First-principles data

Compound, Space group, Theory, Result
ErZn3 intermetallic, Pnma, r²SCAN, Er 5d PDOS at E_F (states/eV/Er atom) 0.92; Zn 3d PDOS at E_F (states/eV/Zn atom) 0.010
Y2Ni3Al9 intermetallic, Cmcm, r²SCAN, Y 4d PDOS at E_F (states/eV/Y atom) 1.08; Ni 3d PDOS at E_F (states/eV/Ni atom) 0.57; Al 3p PDOS at E_F (states/eV/Al atom) 0.23
Ca3CoGa3 intermetallic, C2/m, r²SCAN, Ca 3d PDOS at E_F (states/eV/Ca atom) 0.32; Co 3d PDOS at E_F (states/eV/Co atom) 0.71; Ga 4s PDOS at E_F (states/eV/Ga atom) 0.028; Ga 4p PDOS at E_F (states/eV/Ga atom) 0.50
Sc2Ni2Au intermetallic, P4/mbm, r²SCAN, Sc 3d PDOS at E_F (states/eV/Sc atom) 0.85; Ni 3d PDOS at E_F (states/eV/Ni atom) 0.39; Au 5d PDOS at E_F (states/eV/Au atom) 0.069
manganese germanide (Mn3Ge2), R-3m, r²SCAN, Mn 3d PDOS at E_F (states/eV/Mn atom) 0.52; Ge 4s PDOS at E_F (states/eV/Ge atom) 0.016; Ge 4p PDOS at E_F (states/eV/Ge atom) 0.15
AgCu2Br6, C2/c, r2SCAN+U+rVV10, Ag 4d PDOS at E_F (states/eV/Ag atom) 0.22; Cu 3d PDOS at E_F (states/eV/Cu atom) 0.79; Br 4p PDOS at E_F (states/eV/Br atom) 0.47
calcium platinum boride (CaPt2B), P6222, r²SCAN, Ca 3d PDOS at E_F (states/eV/Ca atom) 0.29; Pt 5d PDOS at E_F (states/eV/Pt atom) 0.26; B 2p PDOS at E_F (states/eV/B atom) 0.41
Sr2CaZn6, P6/mmm, r²SCAN, Sr 4d PDOS at E_F (states/eV/Sr atom) 1.00; Ca 3d PDOS at E_F (states/eV/Ca atom) 0.69; Zn 3d PDOS at E_F (states/eV/Zn atom) 0.006